DFT results

GeSb2SeTe3, freestanding sheet by PBEsol (remark: doubtful) -> valence band maximum below the vacuum level 5.01 eV
GaTe, sheet, -0.75% biaxial strain in its plane by HSE06@PBE -> valence band maximum below the vacuum level 5.69 eV
BAs, freestanding sheet by r2SCAN -> valence band maximum below the vacuum level 5.09 eV
GeSb2S4, freestanding sheet by HSE06@PBE (remark: doubtful) -> valence band maximum below the vacuum level 6.34 eV
Sb2SSeTe, freestanding sheet by PBE+D3(BJ) (remark: doubtful) -> valence band maximum below the vacuum level 4.86 eV
CdBr2, freestanding sheet, both in-plane lattice constants changed by +1.5% by PBE -> valence band maximum below the vacuum level 7.36 eV
W2S3Se, sheet, +1% uniaxial strain along a shortest lattice vector by PW91 (remark: doubtful) -> valence band maximum below the vacuum level 5.46 eV
Bi3SbTe6, freestanding sheet, uniaxial Δa/a0 = +2%, with a the shortest lattice vector by rev-vdW-DF2 (remark: doubtful) -> valence band maximum below the vacuum level 5.44 eV
WPCl, sheet, +2% biaxial strain in its plane by HSE06@PBE (remark: doubtful) -> valence band maximum below the vacuum level 6.52 eV
GeO, sheet by PBE -> valence band maximum below the vacuum level 5.38 eV
ordered InCl0.5Br0.5, freestanding sheet by r2SCAN (remark: doubtful) -> valence band maximum below the vacuum level 5.29 eV
ordered In0.5Ga0.5Te, freestanding sheet by PBEsol (remark: doubtful) -> valence band maximum below the vacuum level 5.38 eV
GaS, freestanding sheet, uniaxial Δa/a0 = -0.8%, with a the shortest lattice vector by PBEsol -> valence band maximum below the vacuum level 6.25 eV
WV2MoO10, sheet, +1% biaxial strain in its plane by HSEsol -> valence band maximum below the vacuum level 7.63 eV
WTe2, freestanding sheet, both in-plane lattice constants changed by +1.5% by LDA -> valence band maximum below the vacuum level 4.86 eV
GeS, sheet by HSE06@PBE -> valence band maximum below the vacuum level 4.81 eV